First-principles data

At the PET-MAD-S 1.6 (machine-learned potential) level, Hf$_2$NbTaTiC$_5$ (Imm2, orthorhombic) shows a shear modulus (VRH average) of 173.7 GPa, an E$_{Hill}$ of 421.5 GPa, a maximum phonon frequency at Γ (simulation cell) of 616.4 cm-1, an enthalpy of mixing ΔH$_{mix}$ from the Imm2 end members Hf$_2$NbTi$_2$C$_5$ and Hf$_2$NbTa$_2$C$_5$ of -16.43 meV/atom, a Poisson's ratio (Hill) of 0.214 and a longitudinal sound velocity v$_l$ (polycrystalline) of 6.672 km/s.

According to PET-OMAD-S (machine-learned potential), NbW$_2$CN$_2$ (C2, monoclinic) has a shear modulus (VRH average) of 205.0 GPa and an E$_{Hill}$ of 515.1 GPa.

At the EAM (force field) level, TiMoAl$_6$ (C2/m, monoclinic) (remark: doubtful: it relaxed to a cell whose proportions differ from the given one's by over 8%) shows a shear modulus (VRH average) of 20.71 GPa and an E$_{Hill}$ of 54.72 GPa.

At the MACE-MPA-0 (machine-learned potential) level, In$_4$GaBAl$_2$Sb$_8$ (Cm, monoclinic) shows a shear modulus (VRH average) of 18.56 GPa, an E$_{Hill}$ of 48.99 GPa, a maximum phonon frequency at Γ (simulation cell) of 396.6 cm-1 and an enthalpy of mixing ΔH$_{mix}$ from the Pm end members In$_2$GaAlSb$_4$ and In$_2$BAlSb$_4$ of -1.115 meV/atom.